hexagonal close-packed Ti by r2SCAN+D4 -> longitudinal sound velocity 6.42 km s⁻¹, vT 3.41 km s⁻¹, Debye characteristic temperature 440 K [experiment: longitudinal speed of sound = 6070 m/s, or 6.07 km/s (298 K), transverse speed of sound = 3125 m/s (298 K), Debye temperature = 420 K (low-temperature value)]
zinc-blende InP (space group F-43m) by optB88-vdW -> longitudinal sound velocity 4.67 km s⁻¹, vT 2.56 km s⁻¹, Debye characteristic temperature 283 K [experiment: longitudinal speed of sound = 5.13 km/s (zincblende, 300 K), transverse speed of sound = 3.1 km/s (zincblende, 300 K), Debye temperature = 420 K]